Calculated properties

Q: What does DFT-PBEsol give for W₂Mo(001) surface in #69 (6.7-Å-thick slab) (remark: doubtful: it includes the strain energy of another functional's geometry)?
A: The surface energy γ is 3.61 J m-2.

Q: What does EAM (force field) give for fcc gold(111) surface (14.1-Å-thick slab)?
A: The surface energy γ is 0.79 J m-2.
Measurements on Au (Fm-3m) find a mean surface energy of 1.39 J/m² (polycrystal).

Q: What does SCAN give for tetragonal rutile tin dioxide(001) surface (4.8-Å-thick slab) (remark: doubtful: it includes the strain energy of another functional's geometry)?
A: The surface energy γ is 2.36 J m-2.

Q: What does DFT-PBE give for the (100) surface of WMo3N2 in Imm2 (4.2 Å film)?
A: The surface energy γ is 1.98 J m-2.

Task: estimate the PET-OMAD-S (machine-learned potential) result for the (001) surface of Cu2S in P43212 (13.0 Å film).
Answer: surface energy γ 0.59 J m-2

Task: estimate the DFT (LDA) result for the (11-20) surface of Zn2SeTe in P3m1 (8.4 Å film) (remark: doubtful: it includes the strain energy of another functional's geometry).
Answer: surface energy γ 0.43 J m-2

Q: What does DFT (LDA) give for PdAuSn₈(010) surface in #21 (11.5-Å-thick slab) (remark: doubtful: it includes the strain energy of another functional's geometry)?
A: The surface energy γ is 0.58 J m-2.

Q: What does MACE-MPA-0 (machine-learned potential) give for the (100) surface of Co2InSb in C2/m (18.1 Å film)?
A: The surface energy γ is 1.07 J m-2.

Task: estimate the PBE+D3(BJ) result for ordered Sn₀.₅Si₀.₅C(112̄0) surface in #156 (8.4-Å-thick slab) (remark: doubtful: it includes the strain energy of another functional's geometry).
Answer: surface energy γ 1.97 J m-2

Q: What does optB86b-vdW give for ordered NiGe₀.₅Si₀.₅(010) surface in #11 (5.1-Å-thick slab) (remark: doubtful: it includes the strain energy of another functional's geometry)?
A: The surface energy γ is 1.83 J m-2.

Task: estimate the DFT-PBEsol result for B1 potassium chloride(001) surface (9.3-Å-thick slab).
Answer: surface energy γ 0.13 J m-2
Measurements on the (001) surface of KCl (Fm-3m) find a surface energy of 0.11 J/m² ((001) face, extrapolated to 0 K, cleavage or contact angle).

Q: What does PET-OMat-S (machine-learned potential) give for InGaAlAs₃(010) surface in #8 (4.1-Å-thick slab)?
A: The surface energy γ is 0.45 J m-2.

Task: estimate the WC result for Li₃Ga₂(0001) surface in #166 (18.4-Å-thick slab) (remark: doubtful: it includes the strain energy of another functional's geometry).
Answer: surface energy γ 1.93 J m-2

Q: What does DFT-PBEsol give for Sn₃SeTe₂(101̄0) surface in #164 (15.1-Å-thick slab)?
A: The surface energy γ is 0.39 J m-2.

Task: estimate the rSCAN result for β-lead fluoride(111) surface (6.9-Å-thick slab) (remark: doubtful: it includes the strain energy of another functional's geometry).
Answer: surface energy γ 0.23 J m-2

Task: estimate the MACE-MPA-0 (machine-learned potential) result for MnP-type iridium monosilicide(100) surface (11.1-Å-thick slab).
Answer: surface energy γ 2.21 J m-2

Task: estimate the r²SCAN+D4 result for B3 magnesium oxide(110) surface (6.5-Å-thick slab) (remark: doubtful: it includes the strain energy of another functional's geometry).
Answer: surface energy γ 1.54 J m-2
When MgO (Fm-3m) is measured, the mean surface energy is 1.15 J/m² (surface enthalpy, heat of solution).

Task: estimate the DFT-PBE result for alpha-PbO2-type germanium dioxide(001) surface in #60 (9.7-Å-thick slab) (remark: doubtful).
Answer: surface energy γ 0.97 J m-2

Q: What does DFT-PBE give for the (001) surface of Pd2GeSi in P21 (16.1 Å film) (remark: doubtful: the cells may differ in a second way, such as a distortion that only some of them made, so their differences needn't come from the stated change)?
A: The surface energy γ is 0.72 J m-2.

Q: What does DFT (r2SCAN) give for In₃NPAs(010) surface in #8 (4.0-Å-thick slab)?
A: The surface energy γ is 0.55 J m-2.

Task: estimate the DFT-PBE result for RhCo₂(010) surface in #71 (5.4-Å-thick slab).
Answer: surface energy γ 2.38 J m-2

Q: What does PBEsol+D3(BJ) give for a (110)-oriented surface of copper (Cu) in #225 (7.6-Å-thick slab) (remark: doubtful: it includes the strain energy of another functional's geometry)?
A: The surface energy γ is 2.86 J m-2.
As measured, Cu (Fm-3m) has a mean surface energy of 1.67 J/m² (solid-vapour, used for boundary data at 1065 C).

Task: estimate the PET-OMat-S (machine-learned potential) result for a (112̄0)-oriented surface of copper indium sulfide (CuInS₂) in #156 (3.9-Å-thick slab).
Answer: surface energy γ 0.26 J m-2

Q: What does DFT (r2SCAN) give for Si₂CGe(110) surface in #122 (5.3-Å-thick slab)?
A: The surface energy γ is 1.53 J m-2.

Q: What does MACE-MPA-0 (machine-learned potential) give for TaMo(010) surface in #65 (9.3-Å-thick slab)?
A: The surface energy γ is 2.70 J m-2.

Task: estimate the DFT-PBEsol result for GeSc₂Se₂Te₂(010) surface in #44 (5.7-Å-thick slab).
Answer: surface energy γ 0.27 J m-2

Q: What does SevenNet-l3i5 (machine-learned potential) give for TaWSi₄(010) surface in #65 (4.0-Å-thick slab)?
A: The surface energy γ is 1.17 J m-2.

Q: What does PET-OMat-S (machine-learned potential) give for MnFePdSi(110) surface in #216 (8.2-Å-thick slab)?
A: The surface energy γ is 1.49 J m-2.

Q: What does Tersoff (force field) give for CSi₃(112̄0) surface in #156 (5.0-Å-thick slab)?
A: The surface energy γ is 1.07 J m-2.

Q: What does PET-OMat-S (machine-learned potential) give for PtCu₂(001) surface in #139 (14.7-Å-thick slab)?
A: The surface energy γ is 1.64 J m-2.

Task: estimate the DFT-PBEsol result for the (10-10) surface of Ti3CN2 in P-3m1 (5.2 Å film) (remark: doubtful: it includes the strain energy of another functional's geometry).
Answer: surface energy γ 3.31 J m-2

Task: estimate the DFT-PBEsol result for Pb₃HgSeTe₃(010) surface in #38 (12.1-Å-thick slab).
Answer: surface energy γ 0.30 J m-2